compound	symmetry	system	functional	result	measured
NbSiCSn	Pmm2	-	PBE	computed energy gap 0.00 eV	-
TiVGe2	Pmm2	+2.25% shear strain between [001] and [010]	revPBE	DOS within ~0.2 eV of E_F 0.666 states/eV per atom; average electron speed at the Fermi level 3.925 10⁵ m/s	-
SbVSe4	P-6m2, No. 187	spins antiparallel between neighbouring (0001) planes	SCAN	magnetization M 0.00 μB/atom	-
Cr2CuO4	Fd-3m, No. 227	under biaxial strain of +1.5% in the (111) plane, other dimensions fixed	PBE	magnetization M 0.71 μB/atom	unstrained Cr2CuO4 (tetragonally distorted normal spinel, I41/amd): saturation moment per atom 0.071 μB